First-principles data

1. bond scission in cyclo[CH(SiH$_2$)CHCHCHCH]* giving (Cp)* and SiH$_2$* on the Si-terminated (210) facet of TiSi (cell edges b < c < a): harmonic transition-state theory on optB88-vdW//rev-vdW-DF2 (remark: the same calculation in rev-vdW-DF2 missed its lab check on barriers; the saddle is mainly another motion than the bond's breaking) log10 of the forward rate constant in s⁻¹ (200 °C) 7.8, log10 of the forward rate constant in s⁻¹ (300 °C) 8.6, log10 of the forward rate constant in s⁻¹ (400 °C) 9.3, log10 of the backward rate constant in s⁻¹ (300 °C, per site at unit coverages) 4.1
2. elementary step H$_2$O* + * → OH* + H* on Mo(110): harmonic transition-state theory on RPBE//rev-vdW-DF2 log10 of the forward rate constant in s⁻¹ (200 °C) 8.1, log10 of the forward rate constant in s⁻¹ (300 °C) 8.8, log10 of the forward rate constant in s⁻¹ (400 °C) 9.3, log10 of the backward rate constant in s⁻¹ (300 °C, per site at unit coverages) -1.0, log10 of the reaction probability per collision from the gas (300 °C) -4.1
3. splitting of chemisorbed CH$_2$CHCHC into adsorbed CHCHCHC and a hydrogen adatom on Al-terminated Al$_3$Ti(110): harmonic transition-state theory on optB88-vdW//rev-vdW-DF2 (remark: the same calculation in rev-vdW-DF2 missed its lab check on barriers) log10 of the forward rate constant in s⁻¹ (200 °C) 0.3, log10 of the forward rate constant in s⁻¹ (300 °C) 2.7, log10 of the forward rate constant in s⁻¹ (400 °C) 4.3, log10 of the backward rate constant in s⁻¹ (300 °C, per site at unit coverages) 2.1
4. RhCl(CO)$_2$* + O* → RhCl(CO)* + CO$_2$* on Rh(111) predosed to 6.0 O per nm², supercell area of 1.01 nm²: harmonic transition-state theory on rev-vdW-DF2 (remark: this method missed its lab check on clean surfaces' barriers; the layer rearranges into a higher form than its reference, and a lower one may exist; the barrier may be too low, as DFT didn't follow the whole path; may be too fast, as any rise to the separated fragments isn't counted) log10 of the forward rate constant in s⁻¹ (200 °C, per site at unit coverages) -0.5, log10 of the forward rate constant in s⁻¹ (300 °C, per site at unit coverages) 1.9, log10 of the forward rate constant in s⁻¹ (400 °C, per site at unit coverages) 3.5
5. reaction RuF* → Ru* + F* on Ru/Si-terminated CsCl-type RuSi(110): harmonic transition-state theory on RPBE//rev-vdW-DF2 log10 of the forward rate constant in s⁻¹ (200 °C) 3.3, log10 of the forward rate constant in s⁻¹ (300 °C) 4.9, log10 of the forward rate constant in s⁻¹ (400 °C) 6.0, log10 of the backward rate constant in s⁻¹ (300 °C, per site at unit coverages) 6.3
6. the reaction Hacac* → acac* + H* on Ru(10-15), Hacac: acetylacetone (enol), acac: acetylacetonate: harmonic transition-state theory on r2SCAN+rVV10//rev-vdW-DF2 (remark: the same calculation in rev-vdW-DF2 missed its lab check on barriers) log10 of the forward rate constant in s⁻¹ (200 °C) 7.4, log10 of the forward rate constant in s⁻¹ (300 °C) 8.4, log10 of the forward rate constant in s⁻¹ (400 °C) 9.1, log10 of the backward rate constant in s⁻¹ (300 °C, per site at unit coverages) 1.3, log10 of the reaction probability per collision from the gas (300 °C) 0.0
7. CO dissociation (CO* → C* + O*) on Ir(111) with atomic carbon preadsorbed at 3.9 nm⁻², supercell area of 1.03 nm²: harmonic transition-state theory on r2SCAN+rVV10//rev-vdW-DF2 (remark: the same calculation in rev-vdW-DF2 missed its lab check on clean surfaces' barriers; the barrier may be too high, as the path starts above the reactants' lowest state; the search may have missed a lower arrangement of the layer) log10 of the forward rate constant in s⁻¹ (200 °C) -30.1, log10 of the forward rate constant in s⁻¹ (300 °C) -22.8, log10 of the forward rate constant in s⁻¹ (400 °C) -17.6, log10 of the backward rate constant in s⁻¹ (300 °C, per site at unit coverages) -1.4, log10 of the reaction probability per collision from the gas (300 °C, if the layer doesn't block it) -19.5
8. CH$_2$NCH$_2$* decomposition to CH$_2$NCH* + H* over Mo/N-terminated β-Mo$_2$N(001): harmonic transition-state theory on optB88-vdW//rev-vdW-DF2 (remark: the same calculation in rev-vdW-DF2 missed its lab check on barriers; the program warned about an electronic state) log10 of the forward rate constant in s⁻¹ (200 °C) 9.0, log10 of the forward rate constant in s⁻¹ (300 °C) 9.8, log10 of the forward rate constant in s⁻¹ (400 °C) 10.3, log10 of the backward rate constant in s⁻¹ (300 °C, per site at unit coverages) 7.3
9. the reaction SiH3N(CH3)2* → SiH2N(CH3)2* + H* on Si-terminated Mo5Si3(110): harmonic transition-state theory on RPBE//rev-vdW-DF2 (remark: no saddle was found on the path) log10 of the forward rate constant in s⁻¹ (200 °C) 13.0, log10 of the forward rate constant in s⁻¹ (300 °C) 13.1, log10 of the forward rate constant in s⁻¹ (400 °C) 13.1, log10 of the backward rate constant in s⁻¹ (300 °C, per site at unit coverages) 6.9, log10 of the reaction probability per collision from the gas (300 °C) -0.3
10. conversion of adsorbed CCHCHCHC and adsorbed oxygen into adsorbed CCHCCHC and adsorbed OH on Co(0001): harmonic transition-state theory on optB88-vdW//rev-vdW-DF2 (remark: the same calculation in rev-vdW-DF2 missed its lab check on barriers) log10 of the forward rate constant in s⁻¹ (200 °C, per site at unit coverages) -6.7, log10 of the forward rate constant in s⁻¹ (300 °C, per site at unit coverages) -3.3, log10 of the forward rate constant in s⁻¹ (400 °C, per site at unit coverages) -0.9, log10 of the backward rate constant in s⁻¹ (300 °C, per site at unit coverages) 4.9
11. reaction Al(Cp)* → Al* + (Cp)* on Al/Ni-terminated NiAl(110): harmonic transition-state theory on optB88-vdW//rev-vdW-DF2 (remark: the same calculation in rev-vdW-DF2 missed its lab check on barriers) log10 of the forward rate constant in s⁻¹ (200 °C) -4.8, log10 of the forward rate constant in s⁻¹ (300 °C) -1.8, log10 of the forward rate constant in s⁻¹ (400 °C) 0.3, log10 of the backward rate constant in s⁻¹ (300 °C, per site at unit coverages) 9.9, log10 of the reaction probability per collision from the gas (300 °C) 0.0
12. elementary step *Al(N(CH$_3$)$_2$)Br → *Al(N(CH$_3$)$_2$) + *Br on the Al termination of γ-TiAl(110): harmonic transition-state theory on r2SCAN+rVV10//rev-vdW-DF2 (remark: the same calculation in rev-vdW-DF2 missed its lab check on barriers; the slab's lower magnetic state isn't used) log10 of the forward rate constant in s⁻¹ (200 °C) 3.6, log10 of the forward rate constant in s⁻¹ (300 °C) 5.2, log10 of the forward rate constant in s⁻¹ (400 °C) 6.3, log10 of the backward rate constant in s⁻¹ (300 °C, per site at unit coverages) 12.6
13. the reaction (CH3)2NNH2* → N(CH3)2* + NH2* on N/Ti-terminated TiN(100): harmonic transition-state theory on rev-vdW-DF2 (remark: this method missed its lab check on barriers) log10 of the forward rate constant in s⁻¹ (200 °C) 9.6, log10 of the forward rate constant in s⁻¹ (300 °C) 10.2, log10 of the forward rate constant in s⁻¹ (400 °C) 10.7, log10 of the backward rate constant in s⁻¹ (300 °C, per site at unit coverages) -4.3, log10 of the reaction probability per collision from the gas (300 °C) 0.0
14. CuH* + H* -> Cu* + H$_2$* on copper(111): harmonic transition-state theory on RPBE//rev-vdW-DF2 log10 of the forward rate constant in s⁻¹ (200 °C, per site at unit coverages) 6.1, log10 of the forward rate constant in s⁻¹ (300 °C, per site at unit coverages) 7.5, log10 of the forward rate constant in s⁻¹ (400 °C, per site at unit coverages) 8.4, log10 of the backward rate constant in s⁻¹ (300 °C, per site at unit coverages) 3.5
15. the reaction CH3CO* → CH3C* + O* on Pt(111): harmonic transition-state theory on rev-vdW-DF2 (remark: this method missed its lab check on barriers) log10 of the forward rate constant in s⁻¹ (200 °C) -8.8, log10 of the forward rate constant in s⁻¹ (300 °C) -5.1, log10 of the forward rate constant in s⁻¹ (400 °C) -2.5, log10 of the backward rate constant in s⁻¹ (300 °C, per site at unit coverages) -1.8
16. SiI$_2$CH$_3$* dissociation to CH$_3$* + SiI$_2$* on NbSi$_2$(10$\bar{1}$2)-Si: harmonic transition-state theory on RPBE//rev-vdW-DF2 log10 of the forward rate constant in s⁻¹ (200 °C) 0.7, log10 of the forward rate constant in s⁻¹ (300 °C) 2.8, log10 of the forward rate constant in s⁻¹ (400 °C) 4.2
17. formation of cyclo[C(CCH)CCHCHCH]* and H* from cyclo[C(CCH)CHCHCHCH]* on the IrAl(110) facet with Al/Ir termination: harmonic transition-state theory on RPBE//rev-vdW-DF2 log10 of the forward rate constant in s⁻¹ (200 °C) 9.1, log10 of the forward rate constant in s⁻¹ (300 °C) 9.8, log10 of the forward rate constant in s⁻¹ (400 °C) 10.3, log10 of the backward rate constant in s⁻¹ (300 °C, per site at unit coverages) 6.8
18. the reaction cyclo[CCHCHCHCH]* → CHCHCHCCH* on Si-terminated NiSi2(111): harmonic transition-state theory on optB88-vdW//rev-vdW-DF2 (remark: the same calculation in rev-vdW-DF2 missed its lab check on barriers) log10 of the forward rate constant in s⁻¹ (200 °C) -6.1, log10 of the forward rate constant in s⁻¹ (300 °C) -2.7, log10 of the forward rate constant in s⁻¹ (400 °C) -0.3, log10 of the backward rate constant in s⁻¹ (300 °C) 3.2
19. the reaction CoH(PF3)2* → Co(PF3)2* + H* on Al/Co-terminated CoAl(110): harmonic transition-state theory on r2SCAN+rVV10//rev-vdW-DF2 (remark: the same calculation in rev-vdW-DF2 missed its lab check on barriers; the saddle has no imaginary mode on a rigid slab; the slab's lower magnetic state isn't used) log10 of the forward rate constant in s⁻¹ (200 °C) 10.7, log10 of the forward rate constant in s⁻¹ (300 °C) 11.0, log10 of the forward rate constant in s⁻¹ (400 °C) 11.2, log10 of the backward rate constant in s⁻¹ (300 °C, per site at unit coverages) 8.8
20. C2* → 2 C* on the Hf/N-terminated HfN(100) surface: harmonic transition-state theory on optB88-vdW//rev-vdW-DF2 (remark: the same calculation in rev-vdW-DF2 missed its lab check on barriers; the program warned about an electronic state) log10 of the forward rate constant in s⁻¹ (200 °C) -19.5, log10 of the forward rate constant in s⁻¹ (300 °C) -14.0, log10 of the forward rate constant in s⁻¹ (400 °C) -10.1, log10 of the backward rate constant in s⁻¹ (300 °C, per site at unit coverages) -0.5
21. the reaction SiHI* → SiI* + H* on Si-terminated MnP-type RhSi(011) (axes b < a < c): harmonic transition-state theory on r2SCAN+rVV10//rev-vdW-DF2 (remark: the same calculation in rev-vdW-DF2 missed its lab check on barriers) log10 of the forward rate constant in s⁻¹ (200 °C) 8.9, log10 of the forward rate constant in s⁻¹ (300 °C) 9.5, log10 of the forward rate constant in s⁻¹ (400 °C) 10.0, log10 of the backward rate constant in s⁻¹ (300 °C, per site at unit coverages) 10.8
22. reaction SiHI2* → SiI2* + H* on Si-terminated ZrSi2(021) (axes c < a < b): harmonic transition-state theory on RPBE//rev-vdW-DF2 log10 of the forward rate constant in s⁻¹ (200 °C) 7.8, log10 of the forward rate constant in s⁻¹ (300 °C) 8.7, log10 of the forward rate constant in s⁻¹ (400 °C) 9.3, log10 of the backward rate constant in s⁻¹ (300 °C, per site at unit coverages) 5.0
23. the reaction MoH2Cp2* → MoHCp2* + H* on Si-terminated hexagonal MoSi2(10-11): harmonic transition-state theory on rev-vdW-DF2 (remark: this method missed its lab check on barriers) log10 of the forward rate constant in s⁻¹ (200 °C) 10.2, log10 of the forward rate constant in s⁻¹ (300 °C) 10.6, log10 of the forward rate constant in s⁻¹ (400 °C) 10.9, log10 of the reaction probability per collision from the gas (300 °C) 0.0
24. SiF$_2$N(CH$_3$)$_2$* dissociation to N(CH$_3$)$_2$* + SiF$_2$* on TaSi$_2$(10$\bar{1}$2)-Si: harmonic transition-state theory on RPBE//rev-vdW-DF2 log10 of the forward rate constant in s⁻¹ (200 °C) 6.6, log10 of the forward rate constant in s⁻¹ (300 °C) 7.9, log10 of the forward rate constant in s⁻¹ (400 °C) 8.8, log10 of the backward rate constant in s⁻¹ (300 °C, per site at unit coverages) 12.0